DFT results

Formula	Symmetry	Case	Functional	Volume [Å³ per atom]
TiMoH	Amm2	-1.6% biaxial strain in the (001) plane	DFT-PBEsol	11.1